Formula, Symmetry, Theory, Enthalpy of formation [eV/atom]
Lu2CuO4, #139, r2SCAN, -2.9